At the HSE06+D3(BJ) level, a near-interface hydrogen interstitial in a-HfO<sub>2</sub>/ML-WSe<sub>2</sub> (5.3 Å into the amorphous HfO2 from interface 1, bonded to 1 O at charge +1, bonded to 3 Hf at charge -1) (remark: one site in one model; one charge is only metastable; this method missed its lab check; includes rebonding) shows a vertical transition level ε<sub>v</sub>(0 → -1) above the monolayer WSe<sub>2</sub> valence band maximum of 1.94 eV, an E<sub>rel</sub> (q: 0 → -1, after the vertical transition) of 2.19 eV and a total mass-weighted displacement, 0/-1 of 14.5 amu^½ Å.